Computed values

formula, space group, system, theory, bulk modulus [GPa], experiment
W5S6Se4, "Cm, monoclinic", -, PET-OMat-S+D3(BJ) (machine-learned potential), 57, -
Th5Sb3, "P63/mcm, hexagonal", -, SevenNet-l3i5 (machine-learned potential), 72, -
nickel(II) antimonate, "P-31m, trigonal", same cell size and shape as NiAs2O6, SevenNet-0 (machine-learned potential), 282, -
rutile ruthenium oxide, -, -, PET-MAD-S 1.6 (machine-learned potential), 244, bulk modulus = 270 GPa
CuPt-ordered In2PAs, "R3m, rhombohedral", -, GFN1-xTB (tight binding), 60, -
ZrSi5C6, "P31m, trigonal", -, PET-OMAD-S+D3(BJ) (machine-learned potential), 205, -
KBC7, "Amm2, orthorhombic", -, PET-OMAD-S (machine-learned potential), 99, -
NbMoIr3Co3, "Pm, monoclinic", -, MACE-MPA-0 (machine-learned potential), 283, -
titanium(III) nitride, -, -, CHGNet 0.3.0 (machine-learned potential), 252, bulk modulus = 277 GPa
GeSi7C8, R3m, -, PET-OMat-S (machine-learned potential), 203, -
Sn3Ge3N8, "R3, rhombohedral", -, PET-OMat-S (machine-learned potential), 122, -
BaSrTa2O6, "P4/mmm, tetragonal", -, MACE-MPA-0 (machine-learned potential), 171, -